{"compound": "F/α-cristobalite SiO2(101) at a coverage of 4.9 nm⁻²", "system": "etch step (*O)3SiF + H(g) → (*O)2SiF• + *OH (H• breaking the Si-O back bond, from the O side), computational cell spanning 1.63 nm² in the surface plane", "method": "transition-state theory on HSE06-D3(BJ)//r2SCAN+rVV10", "remark": "this method missed its lab check on barriers; a lower path may exist; semilocal DFT tends to lower or remove radicals' barriers", "log₁₀ of the barrier-crossing rate (s⁻¹ per free site) from the gas phase at 25 °C and 1 Torr": -24.9, "log₁₀ of the barrier-crossing rate (s⁻¹ per free site) from the gas phase at 250 °C and 1 Torr": -12.0, "log₁₀ of the barrier-crossing rate (s⁻¹ per free site) from the gas phase at 600 °C and 1 Torr": -5.1}
{"compound": "NbN", "space_group": "P-6m2, hexagonal", "system": "Au_i diffusion", "method": "optB86b-vdW on r2SCAN geometries", "remark": "not checked against measurements", "migration barrier within the (001) plane [eV]": 2.33, "activation energy for migration in three dimensions [eV]": 3.29, "solution energy at the highest saddle point, relative to bulk Au [eV]": 15.20, "E_int − E_min, with E_int for the true interstitial and E_min for the lowest-energy form, on a host site [eV]": 1.36, "interstitial migration energy E_m along a path that never takes a substitutional site [eV]": 1.93}
{"compound": "aqueous-phase H2O2 oxidation of the Si(SiH3)(OH)2-SiH3 cluster model of Si at its Si-Si bond", "system": "1 extra explicit H2O, 1 M etchant, multistep oxidation", "method": "ωB97M-V/SMD//B3LYP-D4", "remark": "this method missed its lab check", "electronic energy of the reactant complex relative to the isolated reactants [kJ mol⁻¹]": -33.9, "electronic energy of the first transition state (Si–O bond formation with 2 hydrogen transfers) with respect to the isolated reactants [kJ mol⁻¹]": 46.7, "electronic energy of the intermediate adduct with respect to the isolated reactants [kJ mol⁻¹]": 18.3, "second-TS electronic energy referenced to the separated reactants, Si-O forms, Si-Si breaks, O-O breaks and H transfer [kJ mol⁻¹]": 35.2, "electronic energy of the product complex relative to the isolated reactants [kJ mol⁻¹]": -591.2}
{"compound": "Si", "system": "N-S pair (N_i–S_Si), minimum-energy configuration at every charge state", "method": "r2SCAN", "algebraically smallest eigenvalue of P_ij, the elastic dipole tensor, in the 0 charge state (positive if the crystal expands) [eV]": -0.3, "second-largest principal component of the elastic dipole tensor for charge state 0 (positive if the defect expands the lattice) [eV]": 2.4, "largest principal value of the elastic dipole tensor in charge state 0 (positive for lattice expansion) [eV]": 15.5}
{"compound": "pyridine adsorbed on bare tetragonal W2N(001), of the β-Mo2N type", "system": "molecularly adsorbed at 0.68 per nm²", "method": "r2SCAN+rVV10", "remark": "the surface is metastable, as it has a lower form", "net QTAIM charge of the adsorbate [e]": -1.26, "adsorbate-induced work-function shift, Δφ [eV]": -0.18}
{"compound": "the aqueous cleavage of the Si-N bond of Si(NHSiH3)2(NH2)-NHSiH3 (a cluster model of silicon nitride) by H2PO4⁻", "system": "3 further explicit waters, etchant at 1 mol/L, associative path", "method": "PBE0-D3(BJ)/SMD//B3LYP-D4", "remark": "this method missed its lab check; ωB97M-V's Si-N barriers are far below those from measured etch rates", "activation free energy at 25 °C (largest rise from the reactants or any earlier minimum) [kJ mol⁻¹]": 36.0, "log10 k (Eyring, per bond, k in s⁻¹, 25 °C, 1 M etchant)": 6.5}
{"compound": "a Ge dangling bond (backed by three Ge) with N in place of the Ge near the interface of GeO2 on Ge(001)", "system": "1.4 Å into the Ge from interface 2", "method": "HSE06", "remark": "one site in one model; shallow levels aren't counted", "thermodynamically stable charge state with the Fermi level at the Ge valence band maximum [e]": 0.00, "stable charge q with the Fermi energy at the bottom of the Ge conduction band [e]": -2}
{"compound": "N2H4* → NH2NH* + H* on Cp-precovered Mo(321) (2.4 Cp/nm²)", "system": "1.67 nm² of surface per periodic cell", "method": "optB88-vdW//rev-vdW-DF2", "remark": "not checked against measurements; the layer has a lower arrangement that the search missed", "energy change of the surface reaction, each species adsorbed on its own [eV]": -0.78}